Computed values

NaCu3V4O12 (Im-3), Cd substituting for Cu, 1 in 6 | DFT (LDA) (remark: doubtful: the cells may differ in a second way, such as a distortion that only some of them made, so their differences needn't come from the stated change) | density of states within about 0.4 eV of the Fermi level: 0.302 states/eV per atom
AgAl₃Ga₂ (C2/m, #12), (010) surface, 4.3 Å slab | hybrid DFT (HSE06) | work function: 4.40 eV
SiTi₃ (Pm3̄n, #223) | DFT (r2SCAN) | density of states within about 0.4 eV of the Fermi level: 1.349 states/eV per atom
Co₉LaMg₂ (C2/m, #12), neutral V_Mg, 36 atoms per supercell, pure elements as reference | DFT (r2SCAN) | formation energy: 2.45 eV